Simulation summary

[DFT-HSE06] Ba1 Co1 P2 Rh1 [I-4m2, no. 119] (remark: without LO-TO splitting): highest zone-center phonon frequency = 415 cm-1
[SevenNet-l3i5 (machine-learned potential)] La3 O1 Sn1 [Pm-3m, no. 221]: bulk modulus = 61 GPa
[DFT-HSE06] As1 Cd1 P1 [I2_12_12_1, no. 24]: calculated smallest direct gap = 1.774 eV
[DFT-PBEsol] Cu4 Ga2 Ni1 Pt5 [C2/m, no. 12], at a pressure of 12 GPa: lowest optical phonon at the zone centre (negative if imaginary) = 26.86 cm⁻¹
[DFT-HSE06] Cd2 Mg3 Te6 Zn1 [P1, no. 1]: calculated band gap = 2.38 eV
[DFT-HSE06] KSeO4 [P-1]: formation energy = -0.94 eV/atom
[DFT-HSE06] AuRhIn2 [P4/mmm]: volume = 17.9 Å³/atom
[PBEsol+DMFT] Y3Co2Zn [P4/mmm]: largest lasting moment of a d shell in the paramagnet = 0.516 μB, largest instantaneous moment of a d shell = 1.530 μB, mass enhancement of the quasiparticles = 1.933
[DFT-PBEsol] Al3 Rh1 [P6_3/mmc, no. 194]: density of states within about 0.2 eV of the Fermi level = 0.211 states/eV per atom, shear modulus (Hill average) = 56.21 GPa, Young's modulus (Hill average) = 149.2 GPa, elastic constant C11 = 234.4 GPa, elastic constant C12 = 163.2 GPa, elastic constant C13 = 48.14 GPa
[DFT-r2SCAN] F6 Li1 Ta1 [C2/m, no. 12]: formation energy = -3.49 eV/atom
[DFT-r2SCAN] Al1 Cl6 Na1 Rb2 [Fm-3m, no. 225]: onset of strong absorption (10 per μm) = 6.855 eV, reflectance at 589 nm = 6.889 %, refractive index at 589 nm = 1.712, extinction coefficient at 589 nm = 0.000, refractive index at 193 nm = 2.029, extinction coefficient at 193 nm = 0.087
[MS-B86bl] Hf1 P2 V3 [I4mm, no. 107], +0.75% (110) biaxial strain: volume = 14.1 Å³/atom